First-principles data

formula	space group	case	theory	result	measured
wurtzite MgS	P63mc	starting from the wurtzite structure	GGA-PBEsol	density 2.075 g/cm³; mean distance to the nearest neighbour 2.445 Å; lattice constant a 4.028 Å; lattice constant c 6.420 Å; shortest distance from Mg to another atom 2.445 Å	MgS (cubic, Fm-3m): density = 2.68 g/cm³ (298 K)
NaBiF2Br2	P4mm	-	GGA-PBE	energy of formation -1.75 eV/atom	-